## Sr2CaAl9 [R-3m], Y substituting for Sr, 1 in 8
r²SCAN+SOC results
substitution energy: -0.61 eV

## W2S2SeTe [Cm], sheet, 2 layers
HSE06+D3 results
remark: doubtful
electron affinity (EA): 4.91 eV

## TaBSe [No. 166], sheet, 1-layer slab
LDA results
DOS near EF (about ±0.2 eV): 0.209 states/eV per atom

## Ga4Al2P3As3 [No. 6], neutral antisite aluminum on the gallium sublattice (next to 2 As and 2 P), 24-site supercell
LDA results
calculated maximum gap around the Fermi energy: 1.097 eV
calculated electronic gap between occupied and empty levels: 1.097 eV

## CuMn2S4 [I41/amd], Co substituting for Mn, 1 in 8
HSE06 results
DOS near EF (about ±0.4 eV): 0.201 states/eV per atom
spin polarisation of the electronic states near the Fermi level: 98.64 %
net spin magnetization integrated over the cell: 24 μ_B
largest atomic spin magnetic moment: 3.984 μ_B

## Sc3ZnO [No. 221], neutral antisite scandium on the zinc sublattice, supercell size: 40 atoms, reference: pure elements
r2SCAN results
formation enthalpy: 2.50 eV

## Ir2Ni4In2C [No. 123], neutral vacancy on the carbon sublattice, 36-site supercell
MS-PBEl results
remark: doubtful: the average over energy may be far from the value at the Fermi level itself, and can even change the other way
DOS near EF (about ±0.4 eV): 0.709 states/eV per atom

## SrScSb [No. 129], neutral vacancy on the strontium sublattice, supercell size: 24 atoms, reference: pure elements
SevenNet-l3i5 (machine-learned potential) results
formation enthalpy: 1.32 eV

## ScTi3In3 [P63/m], (10-10) surface, 14.2 Å film
r2SCAN results
DOS near EF (about ±0.2 eV): 1.072 states/eV per atom

## AlSnO3 (10-11) [No. 162], 10.8 Å slab
HSE06 results
mean nearest-neighbour (NN) spacing: 1.865 Å
separation of the film's two opposite outermost atomic planes: 9.999 Å
shortest nearest-neighbor distance: 1.774 Å

## BaCo2Ga9 [No. 191], neutral xenon at an interstitial site, supercell size: 24 atoms, reference: pure elements
HSE06 results
remark: doubtful: it includes the strain energy of another functional's geometry
formation enthalpy: 8.75 eV

## Mg2GeO4 [Pbam], (010) surface, 9.0 Å film
MS-PBEl results
surface energy per unit area: 1.19 J m-2